Simulation summary

compound & symmetry & theory & result \\
\hline
Ti₂VCN₂ & No. 139 & DFT (r2SCAN) & elastic constant C33 547.8 GPa; elastic constant C44 182.6 GPa; Drude plasma energy (mean over directions) 5.749 eV; Drude plasma energy (in the basal plane) 6.789 eV; Drude plasma energy (along c) 2.642 eV; resistivity times mean free path, ρλ (mean over directions) 8.439 10⁻¹⁶ Ω m² \\
HgH₂ & No. 136 & DFT (PBEsol) & elastic constant C33 23.36 GPa; elastic constant C44 7.13 GPa; Poisson's ratio (Hill average) 0.299 \\